Calculated properties

When the reaction HI* → H* + I* on Ni-terminated δ-Ni2Si(100) (axes b < a < c) precovered with 6.7 I per nm² (supercell area of 1.05 nm²) is calculated with RPBE//rev-vdW-DF2 (remark: the barrier may be too high, as the path starts above the reactants' lowest state; the saddle is mainly another motion than the bond's breaking; the reactant is unbound in this method, so this means little), the activation energy from the adsorbed reactant is 0.29 eV.

We ran r2SCAN+rVV10//rev-vdW-DF2 on the surface reaction SiH2Cl2_ad → SiHCl2_ad + H_ad on Si-terminated Mo3Si(110) in the presence of 5.9 coadsorbed I per nm² (supercell area of 1.35 nm²) (remark: the same calculation in rev-vdW-DF2 missed its lab check on clean surfaces' barriers; an adsorbed state may be short-lived) and found that its activation energy from the adsorbed reactant is 1.16 eV and its reverse activation barrier from the separately adsorbed products is 0.12 eV.

When the reaction vtms* → Si(CH3)2(CHCH2)* + CH3* on Al/Cu-terminated θ-CuAl2(101) (vtms: vinyltrimethylsilane, SiC5H12) is calculated with optB88-vdW//rev-vdW-DF2 (remark: the same calculation in rev-vdW-DF2 missed its lab check), the activation energy from the adsorbed reactant is 1.55 eV and the ETS − E(gas-phase reactant) is 0.57 eV.

When Cl transfer from adsorbed SiClCH2CHCH2 to the Ni/Si-terminated NiSi(010) surface (unit cell with b < a < c) to give SiCH2CHCH2* and Cl* is calculated with rev-vdW-DF2 (remark: this method missed its lab check), the activation energy from the adsorbed reactant is 0.30 eV.